First-principles data

Within r2SCAN+rVV10, C3H2O4 (P41212) is found to have an average volume per atom of 10.5 Å³/atom.